Q: What does r2SCAN give for an In atom (bonded to 4 O at 1.98 to 2.12 Å) in InGaZnO₄ in a low-density amorphous state at 4.75 g/cm³ (pristine structure from quench run 4) (remark: such values missed their lab check, which had only other elements; a learned potential made the glass)?
A: The quadrupole coupling C_Q of ¹¹⁵In is -326 MHz and the field-gradient asymmetry η is 0.67.